Crystal & Symmetry & System & Theory & Remark & Result \\
\hline
ordered Mg$_{0.25}$Zn$_{0.75}$Se & P-43m & substitutional bismuth on the zinc site, ordered alloy, chemical potentials referenced to the elemental phases & hybrid DFT (HSE06) & a lower state may be missing; not checked against measurements & formation energy with the Fermi level at midgap 2.28 eV; most stable charge state with the Fermi level at midgap 1 e; defect formation energy at the valence band maximum (q = +2) 0.95 eV; defect formation energy at the valence band maximum (q = +1) 0.96 eV; defect formation energy at the valence band maximum (q = 0) 3.14 eV; defect formation energy at the valence band maximum (q = -1) 5.74 eV \\
O vacancy with added H and NH2 near the interface of SiO2 on Si(001) (model 2) & - & distance from interface 1 into the Si: 0.8 Å & DFT (r2SCAN) & one site in one model; a lower structure may be missing; not checked against measurements & binding energy (positive if bound) relative to a free H atom and a free NH2 radical (charge 0 before and after) 4.68 eV; binding energy (positive if bound) relative to a free H atom and a free NH2 radical (Fermi level at the VBM of Si) 4.68 eV; binding energy (positive if bound) relative to a free H atom and a free NH2 radical (Fermi level at mid-gap of Si) 4.68 eV; binding energy (positive if bound) relative to a free H atom and a free NH2 radical (Fermi level at the CBM of Si) 4.68 eV \\
N$_2$H$_4$* dissociation into NH$_2$NH* + H* on the Ir(111) surface at an acac coverage of 1.9 nm⁻² & - & 1.61 nm² cell, acac: acetylacetonate & harmonic transition-state theory on optB88-vdW//rev-vdW-DF2 & the same calculation in rev-vdW-DF2 missed its lab check on clean surfaces' barriers & log10 k$_f$(200 °C) in s⁻¹ 5.8; log10 k$_f$(300 °C) in s⁻¹ 6.8; log10 k$_f$(400 °C) in s⁻¹ 7.6; log10 of the reverse rate constant in s⁻¹ at 300 °C, per site at unit coverages 6.9 \\
Re diffusion along the (11-21)[1-100] symmetric tilt grain boundary in hcp Ru & - & - & DFT (r2SCAN) & this method missed its lab check & sum of migration energy along [1-100] and any defect formation energy 3.35 eV; sum of migration energy along [11-2-6] and any defect formation energy 3.41 eV; activation energy in the easiest direction minus the bulk value -1.95 eV; Q$_{gb}$,min − Q$_{bulk}$ + E$_{seg}$ -1.99 eV \\
clean platinum (111) surface & - & ordered monolayer of the thiol C7H8S (R-SH → RS* + ½ H2, R = benzyl), 2-molecule cell, 4.28 molecules/nm² & rev-vdW-DF2 & this kind of calculation missed its lab check & monolayer thickness (top atom of the uncoated surface to top atom of the molecules, excluding H) 6.5 Å \\
SiHCl$_3$* → SiHCl$_2$* + Cl* on Br-precovered, Si-terminated tetragonal MoSi$_2$(112) (6.5 Br/nm²) & - & slab cell with a surface area of 1.24 nm² & harmonic transition-state theory on r2SCAN+rVV10//rev-vdW-DF2 & the same calculation in rev-vdW-DF2 missed its lab check on clean surfaces' barriers; the surface itself rearranges; the layer rearranges into a lower form than its reference; the layer has a lower arrangement that the search missed; the barrier may be too high, as the path starts above the reactants' lowest state; counts from the reactant's rearranged layer; the top may be too high, as its layer is in a higher form than the reactant's & log10 k$_f$(200 °C) in s⁻¹ -13.1; log10 k$_f$(300 °C) in s⁻¹ -8.8; log10 k$_f$(400 °C) in s⁻¹ -5.8 \\
single adsorbed Ag atom on θ-TaN(0001) bearing a full NH layer at the next N positions & - & - & transition-state theory on r2SCAN+rVV10 & this method missed its lab check on barriers; the program warned about an electronic state; the slab's magnetism may be an artefact; an idealized termination; the prefactor is assumed, and may be tenfold off; only a scale, as the barrier is under 3 kT & hopping rate per path in the easiest direction at 100 °C 5.9e+11 s⁻¹; hopping rate per path in the easiest direction at 250 °C 1.7e+12 s⁻¹; hopping rate per path in the easiest direction at 400 °C 3.4e+12 s⁻¹ \\
stibnite Sb$_2$S$_3$ & - & substitutional tantalum on the antimony site, Wyckoff 4c, CN = 5 (S), d$_{avg}$ = 2.70 Å & r2SCAN+rVV10 with HSE06 band edges & a lower state may be missing; spin-orbit coupling matters here, and is left out; less sure for a partly filled d or f shell & double donor level (+2/+1) above E$_v$ 1.37 eV; double donor level (+2/+1) below E$_c$ 0.46 eV; transition level (+1/-1) above E$_v$ 1.42 eV; transition level (+1/-1) below E$_c$ 0.41 eV \\
amorphous GaZnO_x (Ga/Zn = 2/1) & - & Zn atom (bonded to 3 O and 1 H; to 4 O without the defect; 1.67 Å from the defect) at interstitial H (charge -1; as H on metal; nearest metals Zn at 1.6 Å, Zn at 1.7 Å, Zn at 2.8 Å, Ga at 3.0 Å and Zn at 3.1 Å) & DFT (r2SCAN) & not checked against measurements; a learned potential made the glass; usually not the lowest form at this charge; without the cell's charged background, about 0.2 eV higher per unit of positive charge; with the core hole its sign may differ & initial-state Zn 1s core-level shift (CLS) from the mean Zn binding energy in the defect-free film 0.61 eV; initial-state contribution to the Zn 1s binding energy shift, referenced to the same atom with no defect present 0.03 eV \\
Ta(110) + 0.8 Cl nm⁻² (terrace) & - & etch step *TaO + *Cl → TaOCl(g) (the Ta is an adatom, and takes Cl from the terrace), 1.23 nm² slab cell & r2SCAN+rVV10 & - & interatomic Ta-Cl distance in the activated complex (bond made by the reaction) 3.28 Å; Ta-Cl distance at the transition state, a bond that the reaction breaks, shorter of two 2.52 Å; Ta-Cl interatomic distance at the saddle point, longer of two bonds the reaction breaks 3.45 Å; lower bound for the TS imaginary mode (magnitude) 92 cm⁻¹ \\
interstitial B in amorphous Ta$_{50}$N$_{32}$O$_{18}$ & - & seeded in the largest open-volume sites and relaxed, site-averaged & PBEsol on r2SCAN geometries & not checked against measurements; a learned potential made the glass; the glass settled further at some sites & solution energy referenced to bulk B 0.09 eV \\
CuAu-I ordered In$_{0.5}$Ga$_{0.5}$As & - & substitutional palladium on the gallium site, overall spin moment 0 μB when the defect charge is +1, 1 μB when it is 0 & DFT (r2SCAN) & this method missed its lab check & donor level (+1/0) above E$_v$ 0.04 eV; donor level (+1/0) below E$_c$ 0.26 eV \\
clean Ge(100)-p(2×2) with buckled dimers & - & Zr atom (bonded to 4 Cl, and to Ge of the surface) of intact adsorbed ZrCl4, areal coverage of 0.78 per square nanometer & r2SCAN ΔSCF on r2SCAN+rVV10 geometries & not checked against measurements; less sure, as electrons probably drifted into a level that the hole pulls down; less sure for a transition metal in a compound & Zr 3d5/2 XPS peak shift in binding energy, referenced to Zr with 4 bonded Cl neighbours in ZrCl$_4$ vapour -3.13 eV; Zr 3d5/2 final-state shift (screening part only) vs. Zr bonded to 4 Cl in ZrCl$_4$(g) -2.56 eV \\
amorphous In-Ga-Zn-O (In:Ga:Zn = 1:2:1) & - & O atom (bonded to 1 Ga and 3 Zn; 3.01 Å from the defect) at interstitial H (charge -1; as a hydroxyl; nearest metals In at 2.5 Å, Zn at 2.6 Å, In at 2.7 Å, In at 2.7 Å and Zn at 2.8 Å) & DFT (r2SCAN) & such values missed their lab check; a learned potential made the glass; it may ionize in a larger cell; metals trap two of the electrons, and in HSE06 such forms are almost never as stable as charge +1; includes a lasting rearrangement of the glass & electric quadrupole coupling constant C_Q of the O-17 nucleus 2.11 MHz; quadrupolar asymmetry 0.51 \\
monoclinic HfO2 & P21/c & Lu on Hf's site next to Sn on Hf's site, charge 0, spin 1/2, about C1 symmetry, nucleus: O with 3 Hf at 2.15 to 2.21 Å and 1 O at 2.24 Å, with the most spin & hybrid DFT (HSE06) & - & ¹⁷O A$_{iso}$ -57.4 MHz; axial component of the ¹⁷O hyperfine tensor, (A∥ − A$_{iso}$)/2 -91.8 MHz; e²qQ/h for ¹⁷O -9.46 MHz; η$_{EFG}$ 0.13; net spin within the atom's Voronoi cell 0.572 electrons; integrated s spin density inside the atomic PAW sphere 0.011 electrons \\
Al(CH3CH(CH2)CH3)3Cl adsorbed on Al-terminated D023-ZrAl3(110) & - & - & RPBE//rev-vdW-DF2 & the same calculation in rev-vdW-DF2 missed its lab check & ΔE$_f$ [Al(s), CH$_4$(g), HCl(g), H$_2$(g) reference] 8.54 eV \\
K_Sr–V_O co-doped perovskite SrHfO$_3$ (2 K_Sr and 1 V_O in 8 formula units) & - & min-energy config. found, stress = 0, SG Pm, axes a$_{pc}$ ≤ b$_{pc}$ ≤ c$_{pc}$ & DFT (PBEsol) & the same calculation in PBEsol on the r2SCAN+rVV10 structure missed its lab check & high-frequency dielectric constant along a 4.30; high-frequency dielectric constant along b 4.36; high-frequency dielectric constant along c 4.28 \\
amorphous InGaO_x (In/Ga = 1/2) & - & In atom (bonded to 6 O; to 5 O without the defect; 3.69 Å from the defect) at an O vacancy holding two H (charge 0; as two H on metals; the missing O was bonded to 1 In and 2 Ga; nearest metals Ga at 2.0 Å, Ga at 2.2 Å, In at 2.3 Å, Ga at 2.8 Å and Ga at 3.5 Å) & LAK on r2SCAN geometries & such values missed their lab check, which had only other elements; a learned potential made the glass & C_Q (e²qQ/h) of ¹¹⁵In 283 MHz \\
GaN(0001) with its top Ga layer fully capped by OH and H$_2$O in a 3:1 ratio & - & Si atom (in SiH3; bonded to 3 H, and to O of the surface) of the adsorbed product of the step O-H* + SiH3(NiPr2) → O-SiH3* + HNiPr2, areal coverage of 0.95 per square nanometer & r2SCAN ΔSCF on r2SCAN+rVV10 geometries & its lab check passed, but had no case like this; the slab has an unscreened polarization field; the surface is metastable, as it has a lower form; the slab's own field lowers the top's lines by roughly 0.2 eV against the substrate's; the product may have lower forms & Si 2p3/2 core ionization energy (relative to the vacuum level of the surface with no adsorbate, calibrated using one experimental peak) 105.82 eV \\
pristine W(110) surface & - & reaction F* + SiMe3* → SiMe3F (ligand's removal by a reducing agent's fragment; following SiMe3F → SiMe3* + F*; the grafted Si is bonded to three W of the surface), in-plane supercell area 1.13 nm² & r2SCAN+rVV10 & not checked against measurements & forward reaction barrier, E$_a$,fwd 0.79 eV \\
Zn$_2$SiO$_4$ with an amorphous structure & - & reaction Si-O + H2 → Si-H + H-O of one molecule with one Si-O bond, TS, representative 1.61 Å bond, attacked Si with 4 O neighbours, leaving O with 1 Si + 2 Zn neighbours at 118° and 148° to the bond & r2SCAN+rVV10 & a learned potential made the glass; other bonds change too; reducing the cations instead may be far more favourable; the highest of 2 saddles; the attacked bond doesn't fully break; a higher saddle may lie on the way & Bader atomic charge Q of the attacked silicon centre 3.15 e; Bader charge on the leaving O atom -1.37 e; Bader charge on the attacking H atom of the molecule -0.62 e; partial charge (Bader) on the transferred H 0.61 e \\
corundum (Al$_2$O$_3$) & - & substitutional silicon on the aluminum site complexed with substitutional calcium on the aluminum site, charge +1, spin 1/2, about C1 symmetry, nucleus: Al with 6 O at 1.85 to 1.99 Å, 1.87 Å from the atom with the most spin & r2SCAN on HSE06 geometries & - & ²⁷Al C$_Q$ -1.31 MHz; net spin within the atom's Voronoi cell -0.004 electrons \\
low-cristobalite SiO$_2$(101) (single-silanol coverage: 4.9 nm⁻²) & - & band of the rock of CH3 bonded to C (mixed with the C-C stretch of CH3 bonded to C; the 3rd highest in wavenumber of 3 such; 2 modes per cell) at the reacting site after the step O-SiMe3* + AlMe2(OiPr) → O-AlMe(OiPr)* + SiMe4 (earlier: SiMe3(NMe2) binds at O-H and loses NMe2 as HNMe2), 1.6 nm² per periodic cell & rev-vdW-DF2 & not checked against measurements; the product may have lower forms & absolute IR intensity A per cell (E-field perpendicular to the surface) 0.0 km/mol \\
amorphous In-Ga-Zn-O (In:Ga:Zn = 1:3:2) & - & O atom (bonded to 2 Ga and 2 Zn; 3.22 Å from the defect) at an O vacancy holding one H (charge -1; as H on metal; the missing O was bonded to 2 Ga and 1 Zn; nearest metals Ga at 1.5 Å, Ga at 1.6 Å, Zn at 2.0 Å, Ga at 3.5 Å and Zn at 3.5 Å) & DFT (r2SCAN) & such values missed their lab check; a learned potential made the glass; metals trap two of the electrons, and in HSE06 such forms are almost never as stable as charge +1 & electric quadrupole coupling constant C_Q of the O-17 nucleus 2.27 MHz; quadrupolar asymmetry 0.22 \\